Simulation summary

4H-SiC, C_{i}, 4H polytype, charge +1, spin 1/2, about C1 symmetry, nucleus: C with 4 Si at 1.84 to 1.89 Å, 2.79 Å from the atom with the most spin by HSE => principal ¹³C hyperfine value (smallest in size) 17.7 MHz, principal ¹³C hyperfine value (middle in size) 17.8 MHz, principal ¹³C hyperfine value (largest in size) 28.9 MHz, core-polarization part of the isotropic ¹³C hyperfine coupling -3.40 MHz